DFT results

We ran r²SCAN on cubic ZnS (F-43m) containing 4.0×10²⁰ cm⁻³ substitutional Ga on Zn sites (1.56% site fraction) (periodic dopants in charge state q = 0, undoped lattice parameters from r2SCAN, w/o SOC) (remark: not checked against measurements) and found that its mean energy of the minority-spin Ga s level in the conduction band (above the valence band edge) is 3.07 eV, its bottom of the minority-spin Ga s level in the conduction band (above the valence band edge) is 2.95 eV, its top of the minority-spin Ga s level in the conduction band (above the valence band edge) is 3.13 eV, its filling of the minority-spin Ga s level in the conduction band is 0.0 % and its share on Ga of the minority-spin Ga s level in the conduction band is 34 %.